DFT results

Within r2SCAN meta-GGA, zirconium diphosphide (No. 129) is found to have an energy of formation of -1.05 eV per atom.

NaLiNi3Ga5 (P4/nmm) was studied in r2SCAN+rVV10, where its energy of formation equals -0.29 eV per atom.

Within r2SCAN meta-GGA, BCo4P3Pt20 (No. 123) is found to have an energy of formation of -0.26 eV per atom.

TaMnRu2 (Fm-3m) was studied in r2SCAN meta-GGA, where its energy of formation equals -0.40 eV per atom.

Within r2SCAN meta-GGA, the gold aluminum selenide Au6AlSe2 (No. 11) is found to have an energy of formation of -0.17 eV per atom.

the cesium niobium nitride CsNbN2 (No. 122) was studied in HSE06 hybrid DFT, where its energy of formation equals -0.85 eV per atom.

the nickel ruthenium oxide Ni23RuO24 (No. 164) was studied in r2SCAN+U, where its energy of formation equals -1.18 eV per atom.

Within r2SCAN+rVV10, the cadmium manganese iron telluride CdMn2FeTe4 (No. 121) is found to have an energy of formation of -0.37 eV per atom.

MgO16Si2Ti3V2 (No. 12) was studied in r2SCAN meta-GGA, where its energy of formation equals -2.94 eV per atom.

Sr5Si2IF (I4/mcm) was studied in r2SCAN meta-GGA, where its energy of formation equals -1.29 eV per atom.

Within HSEsol, the mercury gold indium selenide Hg2Au11In11Se24 (No. 3) is found to have an energy of formation of -0.41 eV per atom.

Within r2SCAN meta-GGA, magnesium orthotellurate (No. 206) is found to have an energy of formation of -2.31 eV per atom.

FNb2O12P2Ta (No. 14) was studied in r2SCAN+rVV10, where its energy of formation equals -2.83 eV per atom.

Within r2SCANh, the barium palladium hafnium oxide Ba3PdHf2O9 (No. 164) is found to have an energy of formation of -2.98 eV per atom.

Within r2SCAN meta-GGA, the lanthanum tin nitride La2Sn3N6 (No. 12) is found to have an energy of formation of -0.40 eV per atom.

the cesium scandium telluride CsSc16Te20 (No. 10) was studied in r2SCAN+rVV10, where its energy of formation equals -1.43 eV per atom.

the zinc gallium aluminum sulfide Zn4GaAl5S12 (No. 1) was studied in HSE06 hybrid DFT, where its energy of formation equals -1.06 eV per atom.

Within r2SCAN+U+rVV10, the gadolinium copper oxide GdCuO3 (No. 167) is found to have an energy of formation of -2.23 eV per atom.

the magnesium titanium oxide Mg5Ti3O8 (No. 187) was studied in r2SCAN meta-GGA, where its energy of formation equals -2.83 eV per atom.

Within r2SCAN meta-GGA, the rubidium hafnium nitride RbHf5N6 (No. 164) is found to have an energy of formation of -1.71 eV per atom.

the barium copper niobium oxide Ba7CuNb16O48 (No. 6) was studied in r2SCANh, where its energy of formation equals -3.03 eV per atom.

the nickel iridium boride Ni11Ir2B12 (No. 12) was studied in r2SCAN meta-GGA, where its energy of formation equals -0.21 eV per atom.

Within HSE06 hybrid DFT, trititanium pentaoxide (No. 12) is found to have an energy of formation of -3.12 eV per atom. In experiments on it, the formation enthalpy is -2458 kJ/mol (monoclinic).

Within r2SCAN meta-GGA, the scandium zirconium tungsten carbide Sc6Zr2WC8 (No. 148) is found to have an energy of formation of -0.64 eV per atom.

Within r2SCAN meta-GGA, Fe3GaB (C2/m) is found to have an energy of formation of -0.11 eV per atom.

Within r2SCAN+rVV10, C16Ca3I2 (No. 166) is found to have an energy of formation of -0.31 eV per atom.

Within r2SCAN meta-GGA, YWPd6 (P4/mmm) is found to have an energy of formation of -0.38 eV per atom.

rhombohedral CsGeCl3 (R3m) was studied in r2SCAN+rVV10, where its energy of formation equals -1.60 eV per atom.

Within r2SCAN meta-GGA, intermetallic FeCuAl2 (No. 225) is found to have an energy of formation of -0.23 eV per atom.

Within r2SCAN+rVV10, Be7P3ON9 (Pmm2) is found to have an energy of formation of -1.39 eV per atom.

the lutetium niobium nitride Lu2Nb3N (No. 129) was studied in r2SCAN meta-GGA, where its energy of formation equals -0.63 eV per atom.

the lithium cadmium scandium sulfide LiCdScS3 (No. 166) was studied in r2SCAN+rVV10, where its energy of formation equals -1.38 eV per atom.